Formula	Space group	Case	Method	Remark	Result	observed
K₄Sb₃	Cmcm, #63	-	DFT-PBE	-	ΔEf -0.43 eV per atom	-
Si₂CGe	R3m, #160	neutral missing C atom, 28 atoms/cell	GFN1-xTB (tight binding)	-	N(E) within ~0.4 eV of EF 0.257 states/eV per atom	-
NbSSe	Cm, #8	-	PBE+D3(BJ)	-	N(E) within ~0.4 eV of EF 0.665 states/eV per atom	-
Ti2NbVGe8	C222	-	DFT-r2SCAN	-	D_calc 7.295 g/cm^3; mean nearest-neighbor separation 2.599 Å; unit-cell parameter a 8.595 Å; cell parameter along the b axis 8.741 Å; lattice parameter c 4.973 Å; average bond length from V to its 10 closest atoms 2.745 Å	-
TiZrSi₂(010) slab	Pmc2₁, #26	5.1 Å thick film	DFT-r2SCAN	doubtful: it includes the strain energy of another functional's geometry	surface formation energy 2.36 J/m2	-
HfCl₄	P-1, #2	neutral missing Hf atom, Cl-rich limit, 30-atom supercell	r2SCAN+rVV10	doubtful: it includes the strain energy of another functional's geometry	defect formation enthalpy ΔHf 0.84 eV	-
FeCo(010) slab	P2₁/m, #11	11.8 Å thick film	AM05	-	WF 4.68 eV	-
FeMoP(001) slab	Pnma, #62	13.3 Å thick film	DFT (LDA)	doubtful	theoretical band-gap energy 0.00 eV	-
ZnSiN₂(11-20) slab	P3m1, #156	7.7 Å thick film	PET-MAD-S 1.6 (machine-learned potential)	-	surface formation energy 1.23 J/m2	-
Hf2ZrVN4	Cmmm	-	DFT-PBEsol	-	average volume per atom 10.9 Å³/atom	-
CaH₄CdO₄	-	ultrathin sheet	RPBE	-	ionisation energy 4.72 eV	-
ZrHfSi₂O₈	I-4m2, #119	-	HSEsol	-	theoretical max. energy gap near EF 6.472 eV; theoretical highest occupied to lowest unoccupied eigenvalue gap 6.472 eV	-
MoSeTe	P63mc	sheet, 2 layers	r2SCAN+rVV10	doubtful	CBM depth below vacuum 3.66 eV	-
RhVHf₂	P4/mmm, #123	-	DFT-PBEsol	-	unit-cell parameter a 3.205 Å; lattice parameter c 6.548 Å; D_calc 12.61 g/cm^3; mean nearest-neighbor separation 2.793 Å; shortest nearest-neighbor distance 2.791 Å	-
TiO₂ (anatase)	-	(110) surface, 6.7 Å thick film	PBE+U	-	CBM depth below vacuum 3.93 eV	TiO2 (anatase, I41/amd): electron affinity = 4.1 eV (conduction band minimum relative to vacuum)
A15 PtMo₃	-	Au substitutional on Pt, 12.5% Au-doped	DFT-PBEsol	-	N(E) within ~0.4 eV of EF 0.932 states/eV per atom	-
Mg₂CaSb₂(0001) slab	P-3m1, #164	7.5 Å thick film	HSE06@PBE	-	theoretical band-gap energy 2.26 eV	-
Hf2N2Se	P-3m1	(10-11) surface, 11.2 Å film	DFT-r2SCAN	-	surface formation energy 2.22 J/m2	-
Li3Ag	P63/mmc	-	WC	-	N(E) within ~0.2 eV of EF 0.358 states/eV per atom	-
AlCu	-	(11-20) film, about 8 Å thick	DFT-r2SCAN	-	WF 4.20 eV	-
AlY₂Sc₃N₆	C2, #5	-	DFT-r2SCAN	-	theoretical band-gap energy 0.87 eV	-
Ga₄PAs₂Sb	Pmm2, #25	-	DFT-PBEsol	-	D_calc 5.176 g/cm^3; mean nearest-neighbor separation 2.428 Å; unit-cell parameter a 4.046 Å; cell parameter along the b axis 8.104 Å; lattice parameter c 5.689 Å; average bond length from Ga to its 4 closest atoms 2.477 Å	-
Zn₃Hg₂S₅	-	thin (11-20)-oriented layer, film thickness ~8 Å, plane indexed on the ordered lattice, Se replacing the outermost S atoms	r2SCAN+rVV10	-	CBM depth below vacuum 4.21 eV	-
Al₂PAs	R3m, #160	neutral Al on the P site, +4.5% biaxial strain in the (0001) plane (cubic {111}), 28-atom supercell, referenced to the pure elements	r2SCAN+D3(BJ)	doubtful: it includes the strain energy of another functional's geometry	defect formation enthalpy ΔHf 3.86 eV	-
Sr₃Si₂Sb₄	C2/c, #15	Se substitutional on Sb (next to 1 Si), 1/16 substitution	PET-OMAD-S+D3(BJ) (machine-learned potential)	-	energy of substitution -1.53 eV	-
SnMgO2	Aem2	sheet, 1 layer	DFT (LDA)	-	energy of cleavage 0.38 J/m2	-
AlIn₃O₆	R3, #146	Ge substitutional on In (site 3 of 3), 16.7% Ge-doped	DFT-PBE	doubtful	net magnetic moment of the simulation cell (spin only) 0.093 Bohr magnetons; highest spin moment of any atom 0.026 Bohr magnetons	-
TaNbW2	P2/m	Zr substituting for Ta, 12.5% Zr	DFT-PBEsol	-	N(E) within ~0.4 eV of EF 0.696 states/eV per atom	-
Ge2BiSbTe5	Cm	-	DFT-PBE	-	shortest nearest-neighbor distance 2.752 Å	-
alpha-quartz GeO₂(0001) slab	-	9.5 Å thick film	DFT-r2SCAN	-	theoretical band-gap energy 3.37 eV	bulk GeO2 (hexagonal, quartz type, P3121): band gap = 6.6 eV
rock-salt NaF	Fm-3m	-	HSE06@PBE	-	theoretical band-gap energy 8.49 eV	band gap = 11.0 eV
Zn₂SiO₄	I-42d, #122	In substitutional on Si, 1/4 substitution	PW91	-	theoretical max. energy gap near EF 2.130 eV; theoretical highest occupied to lowest unoccupied eigenvalue gap 0.000 eV	undoped Zn2SiO4 (willemite, R-3): band gap = 5.4 eV